Task: estimate the DFT-HSE06 result for Cr3Si2O8 [Cmce].
Answer: net spin moment 0.0 Bohr magnetons per atom

Q: What does DFT-PBEsol give for cubic Bi12O20Tl [I23]?
A: The net spin moment is 0.0 Bohr magnetons per atom.

Q: What does r2SCAN+rVV10 give for tetragonal AgBa4Bi2Cu [P4/mmm]?
A: The net spin moment is 0.0 Bohr magnetons per atom.

Task: estimate the DFT-HSE06 result for trigonal MgO3Zn2 [P31m].
Answer: net spin moment 0.0 Bohr magnetons per atom

Task: estimate the DFT-r2SCAN result for tetragonal CoNi2Pd [P4/mmm].
Answer: net spin moment 1.0 Bohr magnetons per atom

Task: estimate the DFT-HSE06 result for La2MoO6 [I-42m].
Answer: net spin moment 0.0 Bohr magnetons per atom

Q: What does DFT-PBEsol give for tetragonal AlBiO6PbTi [P4/m]?
A: The net spin moment is 0.0 Bohr magnetons per atom.

Task: estimate the DFT-r2SCAN result for orthorhombic AgHgO4V [Imma].
Answer: net spin moment 0.0 Bohr magnetons per atom

Q: What does DFT-r2SCAN give for tetragonal Co2FeNi2 [P-4m2]?
A: The net spin moment is 1.6 Bohr magnetons per atom.

Q: What does DFT-r2SCAN give for ZrGeTe [P4/nmm]?
A: The net spin moment is 0.0 Bohr magnetons per atom.

Q: What does DFT-PBEsol give for hexagonal B3NPbScYZr [P-6m2]?
A: The net spin moment is 0.0 Bohr magnetons per atom.

Q: What does DFT-r2SCAN give for tetragonal Ag8Li2Mg5Pb5S20 [I-4]?
A: The net spin moment is 0.0 Bohr magnetons per atom.

Task: estimate the r2SCAN+rVV10 result for monoclinic ClInSe [P2_1/c].
Answer: net spin moment 0.0 Bohr magnetons per atom

Q: What does r2SCAN+rVV10 give for TiSe3 [P21/m]?
A: The net spin moment is 0.0 Bohr magnetons per atom.

Q: What does r2SCAN+rVV10 give for Ca2LaCu4 [R-3m]?
A: The net spin moment is 0.0 Bohr magnetons per atom.

Task: estimate the DFT-r2SCAN result for orthorhombic RuSbTe [Pnma].
Answer: net spin moment 0.0 Bohr magnetons per atom